| Compound | Space group | Case | Theory | Remark | Result |
|---|---|---|---|---|---|
| Zn<sub>3</sub>CdS<sub>3</sub>Se | No. 8 | - | GLLB-SC | - | directionally averaged hole effective mass (harmonic mean) 0.422 m_e |
| HfSnS4 | Imma | - | GLLB-SC | - | directionally averaged hole effective mass (harmonic mean) 0.464 m_e |
| 2H-WSSe | No. 186 | nanosheet, 2-layer | LDA (VWN) | - | directionally averaged hole effective mass (harmonic mean) 1.055 m_e |
| Sn<sub>2</sub>BiSb<sub>3</sub>Te<sub>8</sub> | No. 8 | nanosheet, 1L nanosheet | GLLB-SC | - | directionally averaged hole effective mass (harmonic mean) 0.185 m_e |
| PbTiCl<sub>3</sub>I<sub>3</sub> | No. 143 | - | DFT-LDA | - | directionally averaged hole effective mass (harmonic mean) 1.525 m_e |
| ScAlIn<sub>2</sub>O<sub>6</sub> | No. 146 | - | GGA-PBEsol | doubtful | directionally averaged hole effective mass (harmonic mean) 2.414 m_e |
| SnGeS2Se2 | Pm | - | PBE+D3 | doubtful: the gap is so narrow that the bands may be inverted | directionally averaged hole effective mass (harmonic mean) 0.551 m_e |
| InGaSSe | No. 160 | nanosheet, 1L nanosheet | PBE+D3(BJ) | doubtful | directionally averaged hole effective mass (harmonic mean) 3.287 m_e |
| BN | P-6m2 | sheet, 2 layers | r2SCAN+rVV10 | - | directionally averaged hole effective mass (harmonic mean) 1.466 m_e |
| K<sub>5</sub>Sr<sub>2</sub>Sb<sub>3</sub> | No. 139 | - | r²SCAN | - | directionally averaged hole effective mass (harmonic mean) 0.696 m_e |
| Hf<sub>2</sub>ZrS<sub>6</sub> | No. 12 | - | PBE+D3(BJ) | - | directionally averaged hole effective mass (harmonic mean) 0.655 m_e |
| ScBi<sub>3</sub>O<sub>4</sub>S<sub>2</sub> | No. 38 | - | GGA-PBEsol | - | directionally averaged hole effective mass (harmonic mean) 0.557 m_e |
| Ga<sub>2</sub>BAl<sub>3</sub>As<sub>6</sub> | No. 157 | - | GGA-PBEsol | - | directionally averaged hole effective mass (harmonic mean) 0.184 m_e; Voigt–Reuss–Hill shear modulus 45.73 GPa; Hill-averaged Young's modulus 114.8 GPa; Γ-point frequency of the computational cell's topmost phonon branch 577.9 cm^-1; mixing energy relative to GaAlAs<sub>2</sub> and BAlAs<sub>2</sub> in the P3m1 structure -28.28 meV atom⁻¹ |
| NaBi4O6I | P6/mmm | - | RPBE | - | directionally averaged hole effective mass (harmonic mean) 1.430 m_e |
| MgZnBr4 | P2/m | sheet, 1 layer | PBE+D3 | - | directionally averaged hole effective mass (harmonic mean) 0.819 m_e |
| rhombohedral GeBiSbTe4 | #160 | - | r2SCAN+rVV10 | - | directionally averaged hole effective mass (harmonic mean) 0.118 m_e |
| ordered Sn<sub>0.5</sub>Si<sub>0.5</sub>O<sub>2</sub> | No. 20 | - | DFT-LDA | - | directionally averaged hole effective mass (harmonic mean) 3.345 m_e |
| HgZnSSe | No. 160 | - | DFT-LDA | doubtful: the gap is so narrow that the bands may be inverted | directionally averaged hole effective mass (harmonic mean) 0.085 m_e |
| Ge<sub>2</sub>SiP<sub>3</sub> | No. 8 | - | DFT-LDA | doubtful: the gap is so narrow that the bands may be inverted | directionally averaged hole effective mass (harmonic mean) 0.235 m_e |
| Zn<sub>2</sub>CdHgSe<sub>4</sub> | No. 111 | - | r²SCAN | - | directionally averaged hole effective mass (harmonic mean) 0.166 m_e |
| WMoSeTe<sub>3</sub> | No. 11 | nanosheet, 1L nanosheet | rev-vdW-DF2 | - | directionally averaged hole effective mass (harmonic mean) 0.583 m_e |
| K<sub>6</sub>SO<sub>5</sub> | No. 157 | - | GGA-PBE | doubtful | directionally averaged hole effective mass (harmonic mean) 2.967 m_e |
| Cs4NaAgTa2S8 | F222 | - | GGA-PBEsol | - | directionally averaged hole effective mass (harmonic mean) 1.746 m_e; mixing energy relative to Cs<sub>2</sub>AgTaS<sub>4</sub> and Cs<sub>2</sub>NaTaS<sub>4</sub> in the Fddd structure 15.67 meV atom⁻¹ |
| SnGeCSiO<sub>8</sub> | No. 44 | - | PW91 | doubtful | directionally averaged hole effective mass (harmonic mean) 2.838 m_e |